First-principles data

gaseous PtS2, name: platinum disulfide by B2GP-PLYP-D3(BJ)//ωB97X-D3(BJ) (remark: not checked against measurements; this method's vertical and adiabatic electronic energies are in an impossible order, so at least one is poor) -> vertical electron affinity EA_v 3.36 eV, adiabatic EA 3.01 eV
gaseous Co(CO)2(NO)(PH3), name: dicarbonyl(nitrosyl)(phosphine)cobalt by CCSD(T)//ωB97X-D3(BJ) (remark: not checked against measurements; spin-contaminated) -> vertical electron affinity EA_v 0.27 eV
gaseous MoCl5(hmds), name: (bis(trimethylsilyl)amido)pentachloromolybdenum by ωB97M-V//ωB97X-D3(BJ) (remark: not checked against measurements; far from the other functionals) -> vertical electron affinity EA_v 3.86 eV, adiabatic EA 4.45 eV, first VDE of the corresponding monoanion 4.73 eV